Computed values

dried a-SiO2 with strained, exposed Si atoms and 1.4 free OH groups per nm², surface O atom (bonded to Si, and to Si of the adsorbate; 0.9 Å below the adsorbate-free surface's top heavy atom) beside reacted SiH2(NEt2)2 (split into C4H12NSi (on O) and C4H10N (on Si)), coverage 0.69 per nm²; r²SCAN ΔSCF on r²SCAN+rVV10 geometries (remark: its lab check passed, but had no case like this; one small patch, and a learned potential made the glass; the surface is metastable, as it has a lower form; other products may be lower); core-level O 1s binding energy (from the vacuum level of the adsorbate-free surface, calibrated to one measured line): 537.86 eV; core-level O 1s binding-energy shift (relative to the substrate's own line): -0.30 eV; initial-state part of the O 1s shift (relative to the substrate's own line): -0.12 eV; final-state (screening) part of the O 1s shift (relative to the substrate's own line): -0.18 eV